Calculated properties

crystal & symmetry & system & method & result \\
\hline
K$_{2}$Cd$_{3}$Te$_{4}$(111) & Pnma, no. 62 & - & r²SCAN+rVV10 & surface energy γ 0.41 J/m2 \\
Ba23Pb(BO3)8P8 & P3m1 & (11-22) surface & DFT (r2SCAN) & surface energy γ 0.64 J/m2 \\
YInAl$_{2}$O$_{6}$ & Pmc2$_{1}$, no. 26 & - & DFT (r2SCAN) & bulk modulus B 215 GPa \\
SnSbF$_{7}$ & P$\bar{1}$, no. 2 & - & DFT (r2SCAN) & bulk modulus B 18 GPa \\
HfNi$_{4}$Cu & P6$_{3}$mc, no. 186 & - & DFT (r2SCAN) & ρ 10.78 g/cm³; energy above the lowest-energy combination of other phases 34 meV/atom; energy of cohesion 5.12 eV atom⁻¹; N(E$_{F}$) 0.77 per eV per atom \\
NaZr$_{6}$C$_{3}$O$_{6}$ & P$\bar{3}$1m, no. 162 & - & DFT (r2SCAN) & average volume per atom 14.5 Å³/atom \\
Th$_{3}$MnSi$_{5}$ & Imma, no. 74 & - & DFT (r2SCAN) & ρ 7.98 g/cm³; energy above the lowest-energy combination of other phases 15 meV/atom; energy of cohesion 5.59 eV atom⁻¹; N(E$_{F}$) 0.51 per eV per atom \\
BaCuInS3 & Pna21 & - & r²SCAN+rVV10 & average volume per atom 24.2 Å³/atom \\
Mo$_{20}$FeSi$_{42}$ & Immm, no. 71 & - & DFT (r2SCAN) & G 189 GPa; tensile modulus 439 GPa \\
Ba$_{4}$Zr$_{3}$TeO$_{12}$ & Im$\bar{3}$m, no. 229 & - & DFT (r2SCAN) & formation energy per atom -3.14 eV atom⁻¹ \\
KCu$_{3}$O$_{4}$ & Cmmm, no. 65 & - & r²SCAN+U+rVV10 & average volume per atom 14.0 Å³/atom \\
Sc$_{4}$Hf$_{3}$O$_{12}$ & R$\bar{3}$, no. 148 & - & hybrid DFT (HSE06) & formation energy per atom -3.67 eV atom⁻¹ \\
Hf6C5H & C2/m & - & DFT (r2SCAN) & average volume per atom 12.5 Å³/atom \\
Mg6Zr2C & P-3m1 & (0001) surface, slab: large & DFT (r2SCAN) & E$_{ads}$(H) from r2SCAN -0.13 eV; E$_{ads}$(N) from r2SCAN -0.82 eV; r²SCAN adsorption energy difference ΔE_H* − ΔE_N* 0.69 eV \\
ReGe2 & C2/m & - & DFT (r2SCAN) & magnetic moment per atom 0.00 Bohr magnetons per atom \\
Mn$_{3}$FeOs$_{4}$ & Amm2, no. 38 & - & DFT (r2SCAN) & average volume per atom 13.2 Å³/atom \\